Calculated properties

Al<sub>4</sub>PAs<sub>2</sub>Sb (No. 160), +3% uniaxial deformation along [0001], cell otherwise fixed by PET-MAD-S 1.6 (machine-learned potential) → E(ε) − E(0) 8.587 meV atom⁻¹, σ<sub>uniaxial</sub> (tensile > 0) 3.817 GPa
HfO2 (Pca21), -3% uniaxial strain along [010] by PET-MAD-S 1.6 (machine-learned potential) → E(ε) − E(0) 10.56 meV atom⁻¹, σ<sub>uniaxial</sub> (tensile > 0) -9.856 GPa
InGa<sub>3</sub>Te<sub>2</sub>Se<sub>2</sub> (No. 160), biaxially strained by -0.5% in the (0001) plane by r²SCAN+D3(BJ) → E(ε) − E(0) 0.421 meV atom⁻¹, direction-averaged in-plane stress σ<sub>ip</sub> (positive for tension) -0.483 GPa
NiB4 (R-3m), +1% biaxial strain in the (0001) plane by MACE-MPA-0 (machine-learned potential) → E(ε) − E(0) 1.632 meV atom⁻¹, direction-averaged in-plane stress σ<sub>ip</sub> (positive for tension) 3.558 GPa
wurtzite boron monophosphide (No. 186), +3% uniaxial strain parallel to [11-20] by PET-OMat-S+D3(BJ) (machine-learned potential) → E(ε) − E(0) 11.57 meV atom⁻¹, σ<sub>uniaxial</sub> (tensile > 0) 10.53 GPa
Rb2Ca2SbBi (P4mm), +1.5% uniaxial strain along [100] by PBEsol → E(ε) − E(0) 0.881 meV atom⁻¹, σ<sub>uniaxial</sub> (tensile > 0) 0.464 GPa
zinc(II) sulfide (No. 156), shear strain of +1.8% between the [0001] and [1-100] directions by r2SCAN → E(ε) − E(0) 0.600 meV atom⁻¹, tangential stress 0.545 GPa
Ba<sub>2</sub>SeH<sub>2</sub> (No. 139), biaxially strained by -0.5% in the (100) plane by PET-OMat-S+D3(BJ) (machine-learned potential) → E(ε) − E(0) 0.299 meV atom⁻¹, direction-averaged in-plane stress σ<sub>ip</sub> (positive for tension) -0.402 GPa